trigonal RbHgScF$_6$ (P312, No. 149), -2.4% uniaxial strain along [11-20]; r2SCAN meta-GGA; strain energy E$_s$: 0.761 meV atom⁻¹; σ (uniaxial, tension positive): -0.501 GPa
monoclinic Li$_2$BiAsO$_6$ (C2, No. 5); SCAN (remark: doubtful: it includes the strain energy of another functional's geometry); enthalpy of formation: -1.51 eV/atom